First-principles data

Ca2Al(SO4)2ClF2·4H2O (I4/m)
functional: HSE06
theoretical Eg^dir: 7.30 eV
theoretical Eg^SOC: 7.23 eV

LiNdTi2O6 (Pmc21)
functional: r²SCAN
remark: 4f levels left out
theoretical Eg^dir: 3.60 eV

ZnCl2 (Pna21)
functional: HSE06
theoretical Eg^dir: 5.59 eV
theoretical Eg^SOC: 5.56 eV

monoclinic ZnIn2Cl4 (P21/m, No. 11)
functional: r²SCAN+rVV10
theoretical Eg^dir: 2.86 eV

kotoite (Mg3(BO3)2)
functional: HSE06
theoretical Eg^dir: 7.62 eV
theoretical Eg^SOC: 7.27 eV

Ca2HgAsP (Cmc21)
functional: HSE06
theoretical Eg^dir: 1.12 eV
theoretical Eg^SOC: 1.11 eV
theoretical SOC-corrected minimum direct gap: 1.11 eV

trigonal SrCa(OH)2Br2 (P3m1, No. 156)
functional: HSE06
theoretical Eg^dir: 5.73 eV
theoretical Eg^SOC: 5.56 eV
theoretical SOC-corrected minimum direct gap: 5.56 eV

triclinic C13H14N2O3S (P-1, No. 2)
functional: HSE06
theoretical Eg^dir: 3.34 eV
theoretical Eg^SOC: 3.32 eV

triclinic C20H6F12O12S4 (P-1, No. 2)
functional: r²SCAN+rVV10
theoretical Eg^dir: 2.53 eV

orthorhombic NaPu(CO3)2 (Pmc21, No. 26)
functional: r²SCAN
theoretical Eg^dir: 0.93 eV
theoretical Eg^SOC: 0.44 eV

orthorhombic AgP3O9 (C2221, No. 20)
functional: r²SCAN
theoretical Eg^dir: 0.63 eV

C8H5NO2 (P-1)
functional: HSE06
theoretical Eg^dir: 3.12 eV
theoretical Eg^SOC: 3.09 eV

rhombohedral TiVO3 (R3c, No. 161)
functional: HSE06
theoretical Eg^dir: 1.67 eV

orthorhombic Ra2MgAs2 (Ibam, No. 72)
functional: HSE06
theoretical Eg^dir: 1.31 eV
theoretical Eg^SOC: 1.32 eV
theoretical SOC-corrected minimum direct gap: 1.32 eV

monoclinic Li2NbO3 (C2/m, No. 12)
functional: r²SCAN
theoretical Eg^dir: 1.21 eV

Sr3Sm2UN6 (C2/m)
functional: HSE06
remark: 4f levels left out
theoretical Eg^dir: 2.22 eV
theoretical Eg^SOC: 1.93 eV
theoretical SOC-corrected minimum direct gap: 1.99 eV

monoclinic CuCrZrS4 (P2, No. 3)
functional: HSE06
theoretical Eg^dir: 1.64 eV

triclinic CdFeCl14 (P1, No. 1)
functional: HSE06
theoretical Eg^dir: 0.75 eV

monoclinic Na3ErTm2S6 (C2/m, No. 12)
functional: HSE06
remark: 4f levels left out
theoretical Eg^dir: 3.69 eV

monoclinic Pa2IrS6 (P21/c, No. 14)
functional: HSE06
theoretical Eg^dir: 1.16 eV

RaCmCl5 (C2/c)
functional: HSE06
theoretical Eg^dir: 5.43 eV
theoretical Eg^SOC: 5.15 eV

monoclinic Rb3Pb2PuS6 (C2/m, No. 12)
functional: HSE06
theoretical Eg^dir: 0.74 eV

BaSrGeO4 (P212121)
functional: HSE06
theoretical Eg^dir: 5.84 eV
theoretical Eg^SOC: 5.83 eV

monoclinic C6H8Br2Cl4N4Pd (C2/c, No. 15)
functional: HSE06
theoretical Eg^dir: 3.37 eV
theoretical Eg^SOC: 3.24 eV